[ωB97M-V//r2SCAN+rVV10] m-HfO2(-111) with surface hydroxyls present as bridging OH (2.3 nm⁻²) and terminal OH (2.3 nm⁻²), reaction O-H* + HfCp(NMe2)3 → O-Hf(C5H5)(NMe2)2* + HNMe2 (HfCp(NMe2)3 = (cyclopentadienyl)tris(dimethylamido)hafnium), 1.31 nm² cell (remark: not checked against measurements): reaction energy (from the separated reactants to the adsorbed products) = -1.78 eV, reaction energy (from the separated reactants to the separated products) = -0.91 eV, desorption energy of the gaseous product = 0.87 eV
[rev-vdW-DF2//r2SCAN+rVV10] Cu(111) (clean surface), reaction Ru(tmm)(CO)3 → Ru(tmm)(CO)2* + CO* (Ru(tmm)(CO)3 = tricarbonyl(trimethylenemethane)ruthenium) at a full inhibitor layer of 1,2,4-triazole (bound by triazole → C2H2N3* + ½ H2; 5.4 per nm²), less one molecule per cell,, 1.48 nm² cell (remark: not checked against measurements; a spectator ligand has slipped on or left its metal; the inhibitors move aside, over an unknown barrier): reaction energy (from the separated reactants to the adsorbed products) = 1.05 eV
[r2SCAN+rVV10] amorphous SiO2 surface with an OH density of 4.1 nm⁻², reaction Mo(MeCp)(CO)2(NO) → Mo(MeCp)(CO)(NO)* + CO (Mo(MeCp)(CO)2(NO) = dicarbonyl(methylcyclopentadienyl)(nitrosyl)molybdenum) at a full inhibitor layer of (dimethylamino)trimethylsilane (bound by SiMe3(NMe2) + H* → SiC3H9* + C2H7N; 2.8 per nm²), less one molecule per cell,, 1.45 nm² cell (remark: not checked against measurements; one patch of a glass that a learned potential made; the slab has a lower form): reaction energy (from the separated reactants to the adsorbed products) = 0.93 eV, reaction energy (from the separated reactants to the separated products) = 1.11 eV
[rev-vdW-DF2//r2SCAN+rVV10] Ru(0001) (clean surface), reaction TiBr4 → TiBr3* + Br* at a full inhibitor layer of aniline (bound by aniline → C6H6N* + ½ H2; 1.9 per nm²), less one molecule per cell,, 1.57 nm² cell (remark: not checked against measurements; other bonds change too): reaction energy (from the separated reactants to the adsorbed products) = -4.01 eV
[HSE06-D3(BJ)//r2SCAN+rVV10] amorphous TiO2 with 4.1 OH per nm², reaction Ru(acac)2(CO)2 → Ru(acac)2(CO)* + CO (Ru(acac)2(CO)2 = bis(acetylacetonato)dicarbonylruthenium), 1.46 nm² cell (remark: not checked against measurements; one patch of a glass that a learned potential made): reaction energy (from the separated reactants to the adsorbed products) = -0.74 eV, reaction energy (from the separated reactants to the separated products) = -0.58 eV, desorption energy of the gaseous product = 0.17 eV
[optB88-vdW//r2SCAN+rVV10] Cu2O(100) with 5.6 bridging OH per nm² (a model of copper's native oxide), carrying the product of O-H* + Ru(dmpd)2 → O-Ru(dmpd)* + Hdmpd, reaction Ru(dmpd)* + H2 → RuH(dmpd)* + H* (with that H on an atom that held the fragment), 1.43 nm² cell (remark: not checked against measurements; the precursor's own reaction is doubtful; the reference surface relaxed to a lower form): reaction energy (from the separated reactants to the adsorbed products, with the surface annealed) = -0.17 eV
[optB88-vdW//r2SCAN+rVV10] Mo(110) (clean surface), reaction [C4H11O3Si]H* + MoO2Cl2 → [C4H11O3Si]MoO2Cl* + HCl at a full inhibitor layer of butyltrihydroxysilane (bound by Si(nBu)(OH)3 → SiC4H11O3* + ½ H2; 5.2 per nm²), 1.54 nm² cell (remark: not checked against measurements; the reference layer relaxed to a lower form): reaction energy (from the separated reactants to the separated products) = 0.10 eV
[rev-vdW-DF2//r2SCAN+rVV10] amorphous MoO3 slab with a surface OH density of 4.1 per nm², modeling the native oxide on molybdenum, reaction [C4H9O3P]H* + Hf(NMe2)4 → [C4H9O3P]Hf(NMe2)3* + HNMe2 (Hf(NMe2)4 = tetrakis(dimethylamido)hafnium) at a full inhibitor layer of butylphosphonic acid (bound by BuPO3H2 + OH* → PC4H10O3* + H2O; 3.4 per nm²), 1.46 nm² cell (remark: not checked against measurements; a chelated product may be lower; its electronic state is in doubt; may be too low, as electrons probably enter the slab's coarsely sampled conduction band; one patch of a glass that a learned potential made): reaction energy (from the separated reactants to the separated products) = -1.79 eV
[r2SCAN+rVV10] O-covered TiN(111) (1 ML O in the sites the next N layer would occupy), 1/3 of the O carrying H, reaction O-H* + CoCp(CO)2 → O-Co(CO)2* + CpH (CoCp(CO)2 = dicarbonyl(cyclopentadienyl)cobalt), 0.93 nm² cell (remark: not checked against measurements): reaction energy (from the separated reactants to the separated products) = 0.67 eV
[rev-vdW-DF2//r2SCAN+rVV10] bare NiAl(110), reaction Hf(NEtMe)4 → Hf(NEtMe)3* + NEtMe* (Hf(NEtMe)4 = tetrakis(ethylmethylamido)hafnium), 0.92 nm² cell (remark: not checked against measurements): reaction energy (from the separated reactants to the adsorbed products) = -1.57 eV
[optB88-vdW//r2SCAN+rVV10] amorphous WO3 with 4.1 OH·nm⁻² representing the native oxide on tungsten, following the surface reaction O-H* + MoO2Br2 → O-MoO2Br* + HBr, reaction MoO2Br* + H2 → (MoO2Br·H2)* (with its H-H bond parted), 1.46 nm² cell (remark: not checked against measurements; one patch of a glass that a learned potential made; the path was followed in a higher electronic state): reaction energy (from the separated reactants to the adsorbed products) = 0.05 eV
[optB88-vdW//r2SCAN+rVV10] Si(100)-(2×1), with one H on each dimer atom, carrying the product of Si-H* + Mo(NMe2)4 → Si-Mo(NMe2)3* + HNMe2, reaction Mo(NMe2)3* + H2 → MoH(NMe2)2* + HNMe2, 1.18 nm² cell (remark: not checked against measurements; the precursor's own reaction is doubtful): reaction energy (from the separated reactants to the adsorbed products) = 0.29 eV, reaction energy (from the separated reactants to the separated products) = 1.06 eV, desorption energy of the gaseous product = 0.78 eV
[rev-vdW-DF2//r2SCAN+rVV10] bare W(110), reaction Mo(MeCp)(CO)2(NO) → O* + C8H7MoNO2* (Mo(MeCp)(CO)2(NO) = dicarbonyl(methylcyclopentadienyl)(nitrosyl)molybdenum) at a full inhibitor layer of butanethiol (bound by BuSH → C4H9S* + ½ H2; 6.1 per nm²), less one molecule per cell,, 1.48 nm² cell (remark: not checked against measurements; a spectator ligand has slipped on or left its metal; the inhibitors move aside, over an unknown barrier; the reference layer relaxed to a lower form): reaction energy (from the separated reactants to the adsorbed products) = -1.87 eV